r²SCAN+rVV10 gives N_S in freestanding 1L WS2 (2H phase, biaxial strain ε = +2%) (remark: a lower bound, as the guest's own compounds aren't counted; not checked against measurements) an E_f (q = 0, W-rich, μ_N from N2 gas) of 0.54 eV and an E_f (q = 0, S-rich, μ_N from N2 gas) of 1.80 eV.

r²SCAN+rVV10 predicts that W-site Mn paired with a neighbouring Se vacancy in free-standing ML 2H-WSe2 (remark: a lower bound, as the guest's own compounds aren't counted; not checked against measurements) has an E_f(q = 0), W-rich, μ_Mn = μ(α-Mn) of 2.54 eV and an E_f(q = 0), Se-rich, μ_Mn = μ(α-Mn) of 1.72 eV.

rev-vdW-DF2 predicts that Re_Mo in freestanding 1L MoS2 (2H phase, biaxial strain ε = +4%) (remark: depends on the cell's size; not checked against measurements) has a formation energy for charge state q = 0, with μ_Re from hexagonal close-packed Re and μ_Mo from body-centered cubic Mo of 1.62 eV.

rev-vdW-DF2 predicts that free-standing 2H-MoTe2 ML with Nb at one Mo site and an H atom adsorbed beside it (remark: the same atoms are lower as another defect; not checked against measurements) has a formation energy when neutral (from bcc Nb, H2 gas and bcc Mo) of 0.03 eV.

HSE06 predicts that Nb_Pt in free-standing monolayer 1T-PtSe2 (remark: a hybrid suits the metal reservoir poorly; a lower bound, as the guest's own compounds aren't counted; not checked against measurements) has a formation energy in charge state 0, Pt-rich conditions, with Nb in equilibrium with bcc Nb of -0.53 eV and a formation energy in charge state 0, Se-rich conditions, with Nb in equilibrium with bcc Nb of -2.08 eV.